{"formula": "adsorbed Pt monomer on Ag(111) stretched biaxially by 3%", "xc": "r2SCAN+rVV10", "remark": "this method missed its lab check on metal adatoms", "ΔE_ads from the free atom (negative = exothermic) [eV]": -4.145}
{"formula": "single Co adatom on the Ru(0001) surface whose outermost layer is one-quarter Au", "xc": "DFT-PBEsol", "remark": "the same calculation in r2SCAN+rVV10 missed its lab check on metal adatoms; the added element's arrangement is assumed", "ΔE_ads from the free atom (negative = exothermic) [eV]": -4.847}
{"formula": "Zn_1 on W(211)", "xc": "RPBE", "remark": "the same calculation in r2SCAN+rVV10 missed its lab check on metal adatoms", "ΔE_ads from the free atom (negative = exothermic) [eV]": -1.512}
{"formula": "one Pb adatom on a bare (010)-oriented NiSi surface (Pnma cell with its shortest axis along b)", "xc": "rev-vdW-DF2", "remark": "the same calculation in r2SCAN+rVV10 missed its lab check on metal adatoms; the thin slab distorts; the surface is metastable, as it has a lower form", "ΔE_ads from the free atom (negative = exothermic) [eV]": -3.921}
{"formula": "a single W adatom on Ta(110) with Pt in a quarter of its top layer", "xc": "r2SCAN+rVV10", "remark": "this method missed its lab check on metal adatoms; the added element's arrangement is assumed", "ΔE_ads from the free atom (negative = exothermic) [eV]": -6.459}
{"formula": "single Pd adatom on a monolayer of Pd adopting the in-plane lattice of Cu(100)", "xc": "RPBE", "remark": "the same calculation in r2SCAN+rVV10 missed its lab check on metal adatoms; the adatom is partly embedded, or the surface buckles under it; the added element's arrangement is assumed", "ΔE_ads from the free atom (negative = exothermic) [eV]": -2.609}
{"formula": "single Hf atom adsorbed on clean AlN(101̄0)", "xc": "HSE06+D3(BJ)//r2SCAN+rVV10", "remark": "the same calculation in r2SCAN+rVV10 missed its lab check on metal adatoms; the adatom is metastable, as it's lower once it enters or rearranges the surface", "ΔE_ads from the free atom (negative = exothermic) [eV]": -4.866}
{"formula": "W₁ on 1.5% biaxially strained (tensile) graphene", "xc": "r2SCAN+rVV10", "remark": "this method missed its lab check on metal adatoms; functionals disagree on its spin", "ΔE_ads from the free atom (negative = exothermic) [eV]": -0.673}
{"formula": "single Cu adatom on the Al(111) surface whose outermost layer is one-quarter Mn", "xc": "RPBE", "remark": "the same calculation in r2SCAN+rVV10 missed its lab check on metal adatoms; the adatom is metastable, as it's lower once it enters or rearranges the surface; the adatom is partly embedded, or the surface buckles under it; the added element's arrangement is assumed", "ΔE_ads from the free atom (negative = exothermic) [eV]": -2.636}
{"formula": "H on 1L 1T-ZrS₂ (one adsorbed atom)", "xc": "rev-vdW-DF2", "remark": "not checked against measurements", "ΔE_ads from the free atom (negative = exothermic) [eV]": -1.761}
{"formula": "a single Hf adatom on Mo(100)", "xc": "RPBE", "remark": "the same calculation in r2SCAN+rVV10 missed its lab check on metal adatoms; probably depends on the cell's size", "ΔE_ads from the free atom (negative = exothermic) [eV]": -6.265}
{"formula": "a single Ni adatom on Ti(0001) under 1.5% of biaxial compression", "xc": "RPBE", "remark": "the same calculation in r2SCAN+rVV10 missed its lab check on metal adatoms", "ΔE_ads from the free atom (negative = exothermic) [eV]": -4.409}